Calculated properties

CdSe2Sn in P4/mmm, #123 was studied in r²SCAN, where its calculated density equals 6.458 g/cm3, its mean nearest-neighbour distance equals 2.918 Å, its average distance d_avg from Cd to the 6 nearest atoms equals 2.924 Å and its average distance d_avg from Sn to the 6 nearest atoms equals 2.924 Å. Within r²SCAN, Al2Ga3N4P in Imm2, #44 is found to have a calculated density of 4.642 g/cm3, a mean nearest-neighbour distance of 1.956 Å, a lattice parameter a of 3.280 Å, a lattice parameter b of 16.65 Å, a length of lattice vector c of 4.588 Å and an average distance d_avg from Al to the 2 nearest atoms of 1.899 Å. Ta4NbMo2 in Cmmm was studied in r²SCAN, where its calculated density equals 13.46 g/cm3, its mean nearest-neighbour distance equals 2.691 Å, its lattice parameter a equals 5.148 Å, its lattice parameter b equals 8.974 Å, its length of lattice vector c equals 5.385 Å and its average distance d_avg from Nb to the 4 nearest atoms equals 2.587 Å. Within r²SCAN, Ga3N8Sc5 in R-3m, #166 is found to have a calculated density of 5.338 g/cm3, a mean nearest-neighbour distance of 2.186 Å, a lattice parameter a of 3.130 Å, a length of lattice vector c of 60.07 Å and a ⟨dNN⟩ (Ga site, 6-fold coordination) of 2.159 Å. AuPSSe in P1, #1 was studied in r2SCAN+D3(BJ), where its calculated density equals 6.198 g/cm3, its mean nearest-neighbour distance equals 2.155 Å, its lattice parameter a equals 5.653 Å, its lattice parameter b equals 5.664 Å, its length of lattice vector c equals 6.185 Å and its mean shortest distance from S to any other atom equals 2.028 Å. Within r²SCAN, FeHfF6 in R-3m is found to have a calculated density of 4.346 g/cm3, a mean nearest-neighbour distance of 2.007 Å, a lattice parameter a of 5.738 Å, a length of lattice vector c of 14.00 Å and a ⟨dNN⟩ (Hf site, 6-fold coordination) of 2.001 Å. C3TaV5 in R3, #146 was studied in r²SCAN, where its calculated density equals 7.684 g/cm3, its mean nearest-neighbour distance equals 2.032 Å, its lattice parameter a equals 5.059 Å, its length of lattice vector c equals 13.80 Å and its ⟨dNN⟩ (V site, 3-fold coordination) equals 2.029 Å. Within r²SCAN, VCr2 in Fd-3m is found to have a calculated density of 6.952 g/cm3, a mean nearest-neighbour distance of 2.492 Å, a lattice parameter a of 6.665 Å and an average distance d_avg from V to the 16 nearest atoms of 2.794 Å.